{"compound": "Zn at the Rh(111)/3C-SiC(111) coincidence interface with Si-terminated SiC", "system": "most open Rh site substituted (one solute per 0.75 nm²), 4:3 commensurate cells, misorientation 30°, SiC strains 0.7% and 0.7%", "method": "r2SCAN", "remark": "not checked against measurements; an idealized interface, with no sites tried inside the SiC", "segregation energy ΔE_seg from a bulk Rh substitutional site (negative if bound) [eV]": 0.18}
{"compound": "zirconium at the Σ5 (210)[001] symmetric tilt grain boundary in fcc rhodium", "system": "most compressed Rh substitutional site, solute coverage 1/0.81 nm⁻²", "method": "r2SCAN", "remark": "this method missed its lab check", "segregation energy ΔE_seg from a bulk Rh substitutional site (negative if bound) [eV]": -0.20}